clean (111) facet of Cu, reaction Ta(NMe2)5 → Ta(NMe2)4* + NMe2* (Ta(NMe2)5 = pentakis(dimethylamido)tantalum) at a full inhibitor layer of aniline (bound by aniline → C6H6N* + ½ H2; 5.4 per nm²), 10 Pa gas pressure, 1.48 nm² cell; transition-state theory on rev-vdW-DF2//r2SCAN+rVV10 (remark: not checked against measurements; a higher saddle may lie on the way; a product has no bond to the surface, and might desorb; a surface atom is drawn up, over an unknown barrier; an unconfirmed saddle; with estimated vibrations); log10 of the reverse rate constant in s⁻¹ (250 °C): 10.1
OH-terminated amorphous SiO2 (4.1 OH nm⁻²), reaction O-H* + Mo(MeCp)(CO)2(NO) → O-Mo(CO)2(NO)* + MeCpH (Mo(MeCp)(CO)2(NO) = dicarbonyl(methylcyclopentadienyl)(nitrosyl)molybdenum) at a full inhibitor layer of (dimethylamino)trimethylsilane (bound by SiMe3(NMe2) + H* → SiC3H9* + C2H7N; 2.8 per nm²), less one molecule per cell,, 10 Pa gas pressure, 1.45 nm² cell; transition-state theory on HSE06-D3(BJ)//r2SCAN+rVV10 (remark: not checked against measurements; from a constrained structure, not a true saddle; includes a rearrangement of the surface; one patch of a glass that a learned potential made; the slab has a lower form; with estimated vibrations); log10 of the reverse rate constant in s⁻¹ (250 °C): 8.9
bare TiN(100) surface, reaction [C5H7O2]* + Mo(C6H6)2 → [C5H7O2]Mo(C6H6)* + C6H6 at a full inhibitor layer of acetylacetone (enol) (bound by Hacac → C5H7O2* + ½ H2; 3.4 per nm²), less one molecule per cell,, 10 Pa gas pressure, 1.78 nm² cell; transition-state theory on optB88-vdW//r2SCAN+rVV10 (remark: not checked against measurements; the top may be a constrained point on the way into the layer; with estimated vibrations); log10 of the reverse rate constant in s⁻¹ (250 °C): 7.7
bare TaN(100), cubic phase, distorted, reaction Ru(EtCp)(NC4H4) → Ru(EtCp)* + NC4H4* (Ru(EtCp)(NC4H4) = (ethylcyclopentadienyl)(pyrrolyl)ruthenium), 10 Pa gas pressure, 1.54 nm² cell; transition-state theory on rev-vdW-DF2//r2SCAN+rVV10 (remark: this method missed its lab check on sticking probabilities; a higher saddle may lie on the way; a structure isn't fully relaxed; its electronic state is in doubt; the ideal slab's distortion is peculiar to this cell); log10 of the reverse rate constant in s⁻¹ (250 °C): 6.3
OH-terminated amorphous InGaZnO4 (6.9 OH nm⁻²), reaction O-H* + Ru(tmm)(CO)3 → O-Ru(CO)3(tmm·H)* (Ru(tmm)(CO)3 = tricarbonyl(trimethylenemethane)ruthenium) at a full inhibitor layer of aniline (bound by aniline + OH* → C6H6N* + H2O; 4.3 per nm²), less one molecule per cell,, 10 Pa gas pressure, 1.16 nm² cell; transition-state theory on r2SCAN+rVV10 (remark: not checked against measurements; one patch of a glass that a learned potential made; other bonds change too; the slab has a lower form; with estimated vibrations); log10 of the reverse rate constant in s⁻¹ (250 °C): 2.6
OH-covered wurtzite CoO(0001) (5.7 bridging OH/nm²) as a model for the native oxide on Co, reaction O-H* + SiMe2(NMe2)2 → O-SiMe2(NMe2)* + HNMe2 (SiMe2(NMe2)2 = bis(dimethylamino)dimethylsilane), 10 Pa gas pressure, 1.40 nm² cell; transition-state theory on HSE06-D3(BJ)//r2SCAN+rVV10 (remark: r2SCAN+rVV10 missed its lab check on sticking probabilities; a lower path may exist; with estimated vibrations); log10 of the reverse rate constant in s⁻¹ (250 °C): -6.1; log10 of the reaction probability per collision (250 °C): -11.1
clean (110) facet of W, reaction Hf(NMe2)4 → C8H23HfN4* + H* (by C-H scission; Hf(NMe2)4 = tetrakis(dimethylamido)hafnium) at a full inhibitor layer of phenol (bound by phenol → C6H5O* + ½ H2; 2.7 per nm²), 10 Pa gas pressure, 1.48 nm² cell; transition-state theory on rev-vdW-DF2//r2SCAN+rVV10 (remark: not checked against measurements; a product has no bond to the surface, and might desorb; with estimated vibrations); log10 of the reverse rate constant in s⁻¹ (250 °C): 11.1
clean (0001) facet of Ru, reaction Ru(tmm)(CO)3 → Ru(tmm)(CO)2* + CO* (Ru(tmm)(CO)3 = tricarbonyl(trimethylenemethane)ruthenium) at a full inhibitor layer of pinacolborane (bound by HBpin → BC6H12O2* + ½ H2; 2.5 per nm²), less one molecule per cell,, 10 Pa gas pressure, 1.57 nm² cell; transition-state theory on optB88-vdW//r2SCAN+rVV10 (remark: not checked against measurements; from a constrained structure, not a true saddle; with estimated vibrations); log10 of the reverse rate constant in s⁻¹ (250 °C): 11.2; log10 of the forward rate per site in s⁻¹, ignoring the reverse reaction (250 °C): 4.2
bare C54-TiSi2(001), reaction C4H9S* → C4H9* + S* at a full inhibitor layer of butanethiol (bound by BuSH → C4H9S* + H*; 5.1 per nm²), 1.57 nm² cell; transition-state theory on r2SCAN+rVV10 (remark: this method missed its lab check on layers' densities and losses; the products may lie far above their lowest places; the slab has a lower form; with estimated vibrations); log10 of the reverse rate constant in s⁻¹ (250 °C): 9.0
bare NiAl(110) surface, reaction MoF6 → MoF5* + F*, 10 Pa gas pressure, 0.92 nm² cell; transition-state theory on r2SCAN+rVV10 (remark: this method missed its lab check on sticking probabilities; a higher saddle may lie on the way; a lower path may exist; other bonds change too); log10 of the reverse rate constant in s⁻¹ (250 °C): 6.6; log10 of the reaction probability per collision (250 °C): 0.0
OH-terminated amorphous Al2O3 (7.2 OH nm⁻²), reaction O-H* + SiMe3(NMe2) → O-SiMe3* + HNMe2 (SiMe3(NMe2) = (dimethylamino)trimethylsilane), 10 Pa gas pressure, 1.11 nm² cell; transition-state theory on rev-vdW-DF2//r2SCAN+rVV10 (remark: this method missed its lab check on sticking probabilities; one patch of a glass that a learned potential made; the saddle may be that of another motion; the slab has a lower form); log10 of the reverse rate constant in s⁻¹ (250 °C): -2.5
hydroxylated monoclinic ZrO2(-111) with 4.5 bridging OH nm⁻², reaction O-H* + MoO2(acac)2 → O-MoO2(acac)* + Hacac (MoO2(acac)2 = bis(acetylacetonato)dioxomolybdenum), 10 Pa gas pressure, 1.33 nm² cell; transition-state theory on HSE06-D3(BJ)//r2SCAN+rVV10 (remark: r2SCAN+rVV10 missed its lab check on sticking probabilities; with estimated vibrations); log10 of the reverse rate constant in s⁻¹ (250 °C): -4.2; log10 of the reaction probability per collision (250 °C): 0.0
bare W-terminated (0001) surface of WC, reaction C4H12NSi* → CH3* + C3H9NSi* at a full inhibitor layer of (dimethylamino)trimethylsilane (bound by SiMe3(NMe2) → SiC4H12N* + CH3*; 1.1 per nm²), in-plane cell area 0.88 nm²; transition-state theory on r2SCAN+rVV10 (remark: this method missed its lab check on layers' densities and losses; the products may lie far above their lowest places; with estimated vibrations); log10 of the reverse rate constant in s⁻¹ (250 °C): 4.0
clean (110) facet of Mo, reaction C3H9Si* → CH3* + C2H6Si* at a full inhibitor layer of (diethylamino)trimethylsilane (bound by SiMe3(NEt2) → C4H10N* + SiC3H9*; 1.3 per nm²), in-plane cell area 1.54 nm²; transition-state theory on r2SCAN+rVV10 (remark: this method missed its lab check on layers' densities and losses; the products may lie far above their lowest places; with estimated vibrations); log10 of the reverse rate constant in s⁻¹ (250 °C): 8.9
OH-terminated amorphous HfO2 (6.7 OH nm⁻²), reaction HfCl4 → HfCl3* + Cl* at a full inhibitor layer of butanoic acid (bound by nPrCOOH + OH* → C4H7O2* + H2O; 5.0 per nm²), 10 Pa gas pressure, 1.19 nm² cell; transition-state theory on optB88-vdW//r2SCAN+rVV10 (remark: not checked against measurements; from a constrained structure, not a true saddle; in the adsorbed product the ligand only bridges to the surface; one patch of a glass that a learned potential made; other bonds change too; the inhibitors move aside, over an unknown barrier; the top may be a constrained point on the way into the layer; the top of the way in, as none of the reaction's own was located; with estimated vibrations); log10 of the reverse rate constant in s⁻¹ (250 °C): -0.9
non-crystalline RuO2 skin on Ru(0001) carrying 3.8 OH groups per nm² (native oxide of ruthenium, modelled), reaction O-H* + Ta(NMe2)5 → O-Ta(NMe2)4* + HNMe2 (Ta(NMe2)5 = pentakis(dimethylamido)tantalum), 10 Pa gas pressure, 1.57 nm² cell; transition-state theory on rev-vdW-DF2//r2SCAN+rVV10 (remark: this method missed its lab check on sticking probabilities; a structure isn't fully relaxed; its electronic state is in doubt; one patch of a glass that a learned potential made); log10 of the reverse rate constant in s⁻¹ (250 °C): 10.4; log10 of the reaction probability per collision (250 °C): 0.0
wurtzite-phase ZnO(0001) hydroxylated to a coverage of 5.6 bridge-bonded OH per nm², reaction SiMe3(NMe2) → SiMe3* + NMe2* (SiMe3(NMe2) = (dimethylamino)trimethylsilane), 10 Pa gas pressure, 1.08 nm² cell; transition-state theory on HSE06-D3(BJ)//r2SCAN+rVV10 (remark: r2SCAN+rVV10 missed its lab check on sticking probabilities; a lower path may exist; an unconfirmed saddle; other bonds change too; the polar slab has an unscreened field; the saddle may be that of another motion; with estimated vibrations); log10 of the reverse rate constant in s⁻¹ (250 °C): -4.1
clean (111) facet of Rh, reaction Ru(EtCp)2 → C14H17Ru* + H* (by C-H scission; Ru(EtCp)2 = bis(ethylcyclopentadienyl)ruthenium), 10 Pa gas pressure, 0.99 nm² cell; transition-state theory on optB88-vdW//r2SCAN+rVV10 (remark: r2SCAN+rVV10 missed its lab check on sticking probabilities; a higher saddle may lie on the way; crowded by its periodic images; its electronic state is in doubt; r2SCAN+rVV10's magnetism here may be an artefact; with estimated vibrations); log10 of the reverse rate constant in s⁻¹ (250 °C): 3.1; log10 of the reaction probability per collision (250 °C): 0.0
clean (0001) facet of Co, reaction MoCl5 → MoCl5* (between the inhibitors) at a full inhibitor layer of butanal (bound by butanal → C4H7O* + ½ H2; 6.1 per nm²), less one molecule per cell,, 10 Pa gas pressure, 1.47 nm² cell; transition-state theory on r2SCAN+rVV10 (remark: not checked against measurements; from a constrained structure, not a true saddle; the inhibitors move aside, over an unknown barrier; the reference layer relaxed to a lower form; the top may be a constrained point on the way into the layer; with estimated vibrations); log10 of the reverse rate constant in s⁻¹ (400 °C): 4.2
amorphous Si3N4 with 4.3 NH2 and 4.3 NH per nm², carrying the product of N-H* + CoCp2 → N-Co(C5H5)* + CpH, reaction Co(C5H5)* + H2 → CoH* + CpH, 10 Pa gas pressure, 1.16 nm² cell; transition-state theory on optB88-vdW//r2SCAN+rVV10 (remark: not checked against measurements; its edge-sharing tetrahedra may be unusually reactive; one patch of a glass that a learned potential made; the precursor's own reaction is doubtful; the reference surface relaxed to a lower form; the slab has a lower form); log10 of the reverse rate constant in s⁻¹ (250 °C): 12.8; Arrhenius activation energy of desorption of the gaseous product (250 °C): 1.08 eV; log10 of the rate constant of desorption of the gaseous product in s⁻¹ (250 °C): 6.9; log10 of the reaction probability per collision (250 °C): -12.9
Si(100)-(2×1), with one NH2 and one H on each dimer, and every NH2 on the same side of the row, reaction Si-H* + RuO4 → Si-(RuO4·H)*, 1.18 nm² cell, gas at 10 Pa; transition-state theory on HSE06-D3(BJ)//r2SCAN+rVV10 (remark: r2SCAN+rVV10 missed its lab check on sticking probabilities; a lower path may exist; a lower, reacted state exists; its electronic state is in doubt); log10 of the reverse rate constant in s⁻¹ (250 °C): -25.8; log10 of the reaction probability per collision (250 °C): 0.0